{"formula": "sulvanite Cu3NbS4(311)", "xc": "DFT-r2SCAN", "remark": "may be polar", "surface energy [J/m2]": 0.7}
{"formula": "Zr3PS4(0001)", "sg": "R-3m, No. 166", "xc": "DFT-r2SCAN", "surface energy [J/m2]": 0.0}
{"formula": "NaLi6Pb8Cl24(11-1)", "sg": "P-1, No. 2", "xc": "DFT-r2SCAN", "remark": "perhaps lowered by a distortion", "surface energy [J/m2]": 0.2}
{"formula": "Mg3Pt(110)", "sg": "Pm-3m, No. 221", "xc": "DFT-r2SCAN", "surface energy [J/m2]": 0.8}
{"formula": "PdHf7O16(021)", "sg": "C2/c, No. 15", "xc": "DFT-r2SCAN", "remark": "perhaps lowered by a distortion", "surface energy [J/m2]": 1.4}
{"formula": "Ti4Au6N3(0001)", "sg": "R-3m, No. 166", "xc": "DFT-r2SCAN", "surface energy [J/m2]": 1.0}
{"formula": "ZrIrSi(210)", "sg": "Pnma, No. 62", "xc": "DFT-r2SCAN", "surface energy [J/m2]": 2.2}
{"formula": "KW3Te3(3-1-21)", "sg": "R-3, No. 148", "xc": "r²SCAN+rVV10", "surface energy [J/m2]": 0.7}
{"formula": "MoZn4In8Sn3Sb15Te", "sg": "Pm", "case": "(101) surface", "xc": "r²SCAN+rVV10", "surface energy [J/m2]": 0.7}
{"formula": "NiWN2(10-13)", "sg": "P63/mmc, No. 194", "xc": "DFT-r2SCAN", "surface energy [J/m2]": 2.4}
{"formula": "OsInGa2(011)", "sg": "Pmn21, No. 31", "xc": "r²SCAN+rVV10", "remark": "may be polar", "surface energy [J/m2]": 1.6}
{"formula": "Tl2Mg10Cd4InAlSe16(001)", "sg": "Pm, No. 6", "xc": "DFT-r2SCAN", "surface energy [J/m2]": 0.2}